Computed values

At the DFT (LDA) level, HfSn2S5Se [#8] (remark: doubtful) shows a directionally averaged hole effective mass (harmonic mean) of 0.355 mₑ.

At the DFT-PBEsol level, PbHg4SeTe4 [#44] shows a directionally averaged hole effective mass (harmonic mean) of 2.183 mₑ.

According to DFT-PBEsol, Na2ZnTiTe4 [#82] has a directionally averaged hole effective mass (harmonic mean) of 0.799 mₑ.

According to DFT-PBEsol, Cs6TeSO8F2 [#216] (remark: doubtful) has a directionally averaged hole effective mass (harmonic mean) of 3.506 mₑ.

At the DFT-PBEsol level, Mg2Cd3SSe4 [#44] shows a directionally averaged hole effective mass (harmonic mean) of 0.624 mₑ, a GH of 15.44 GPa, an E_Hill of 42.16 GPa, a polycrystalline Poisson's ratio ν (Hill average) of 0.365 and a longitudinal wave velocity of the polycrystalline aggregate of 3.989 km/s.

At the WC level, cubic lead hafnate [#221] (remark: doubtful) shows a directionally averaged hole effective mass (harmonic mean) of 0.468 mₑ.

At the WC level, NaLiTiTeO6 [R3] shows a directionally averaged hole effective mass (harmonic mean) of 3.729 mₑ.

At the DFT (r2SCAN) level, C18H16N2O4 [#2] (-3% equibiaxial strain in (100), other strain components zero) (remark: doubtful) shows a directionally averaged hole effective mass (harmonic mean) of 5.125 mₑ.